| compound | space group | theory | result |
|---|---|---|---|
| hexagonal CsLuSe2 | P-6m2 | r2SCAN+rVV10 | formation energy -1.94 eV per atom |
| monoclinic Co3PdPtCu | C2 | DFT (r2SCAN) | formation energy 0.01 eV per atom |
| cubic Rb2LiLuF6 | Fm-3m | DFT (r2SCAN) | formation energy -3.59 eV per atom |
| CsTlAg2Se2 | P4mm | AFQMC on cohesion (with the RPA's size correction) | cohesive energy by AFQMC 2.89 eV per atom; share of the cohesive energy that comes from correlation 53 % |
| Cs2SiP2 | Ibam | DFT (r2SCAN) | formation energy -0.62 eV per atom |
| Mn2ScO5(OH) | Cm | r2SCAN+rVV10 | theoretical band gap 2.16 eV |
| monoclinic Nb2O3 | C2/c | DFT (r2SCAN) | density 6.70 g/cm³; cohesive energy 6.71 eV/atom; states at Fermi level 0.072 per eV per atom |
| rhombohedral AgAcO2 | R-3m | DFT (r2SCAN) | net magnetic moment 0.00 μB per atom |